{"compound": "hydroxylated monoclinic HfO2(-111), with 2.3 terminal OH and 2.3 bridging OH per nm²", "system": "O atom (bonded to C and Hf) of intact adsorbed Hf(OMe)4, coverage 0.76 per nm²", "method": "r2SCAN on r2SCAN+rVV10 geometries", "remark": "a bond of the surface opens", "ground-state q_Bader(O) [e]": -1.23, "Q_Bader of O (final state, incl. core-hole charge) [e]": -0.70, "number of electrons gained by the adsorbate on core-hole formation from Bader analysis, which overestimates the charge transfer": 0.20}